First-principles data

Pd₃S in Cmcm, +1.5% uniaxial strain along [100]
functional: PET-MAD-S 1.6 (machine-learned potential)
average volume per atom: 15.8 Å3/atom

TiAu₂ in I4/mmm, +3.6% shear strain between [100] and [001]
functional: LDA
average DOS within approximately ±0.2 eV of the Fermi level: 0.719 states/eV per atom
average v_F: 1.607 10⁵ m/s
maximum local spin moment: 0.000 μ_B

Mg₂Cd₅Te₇ in R3m
functional: HSE
ΔE_f: -0.71 eV atom⁻¹

ordered Ta₀.₅Nb₀.₅Ir₅ in C2/m
functional: HSE
theoretical band gap: 0.00 eV

Ra2SH2 in I4/mmm
functional: LAK
absorption edge at α = 10 μm⁻¹: 3.854 eV
optical reflectance for 589 nm light: 13.82 %
index of refraction at 589 nm: 2.184
k (589 nm): 0.000
index of refraction at 193 nm: 1.949
k (193 nm): 1.402

AuNiS₂ in P2/c
functional: RPA@r2SCAN
remark: doubtful: it includes the strain energy of another functional's geometry
ΔE_f: -0.23 eV atom⁻¹

ordered Cs₃Ta₀.₅Nb₀.₅Te₄ in P-43m
functional: HSE
theoretical E_g (direct): 2.104 eV
median energy of optical excitations: 5.331 eV

WMoRuCo₅ in Amm2
functional: r²SCAN
theoretical band gap: 0.00 eV

BaSrGeS₄ in P2₁/m
functional: MACE-MPA-0 (machine-learned potential)
lowest optical phonon frequency at Γ (imaginary shown as negative): -48.62 cm⁻¹

TiMoSi₆C₈ in R3m, at 10 GPa
functional: r²SCAN
change in cell volume: -4.172 %

SnSeTe in P2₁/m
functional: rev-vdW-DF2
average volume per atom: 30.2 Å3/atom

SrPr₂Sc₂O₇ in I4/mmm
functional: GGA-PBEsol
ΔE_f: -3.38 eV atom⁻¹

CrRu₈ in I4/mmm
functional: MACE-MPA-0 (machine-learned potential)
second-order elastic constant C44: 238.4 GPa
isotropic Poisson ratio (VRH): 0.243
longitudinal sound velocity v_l (polycrystalline): 6.987 km/s
isotropic aggregate V_S: 4.073 km/s
Debye characteristic temperature from elastic data: 560.1 K

Fe₅PdNi₆ in Cmmm, -4.5% uniaxial strain along [100], other dimensions held
functional: r²SCAN
net magnetic moment μ: 1.53 Bohr magnetons per atom

Co₄Fe₅Ni in P2/m
functional: PET-OMat-S (machine-learned potential)
lowest optical phonon frequency at Γ (imaginary shown as negative): 31.75 cm⁻¹

IrGa₂Al₆ in P-62m
functional: HSE03+SOC
average DOS within approximately ±0.2 eV of the Fermi level: 0.249 states/eV per atom